Q: What does hybrid DFT (HSE06) give for a hafnium vacancy in monoclinic HfO₂ (P2₁/c) (net spin 1 μB at charge +1 and 0 μB at charge 0) (remark: the same atoms are lower as another defect; the host also self-traps holes; such energies were too low in their lab check)?
A: The vertical photoionization energy for hole emission from charge state +1 is 2.28 eV.